DFT results

## ScInTe₃ in P3m1, #156
HSE06 hybrid DFT results
calculated direct band gap: 1.35 eV
calculated energy gap including spin-orbit interaction: 0.87 eV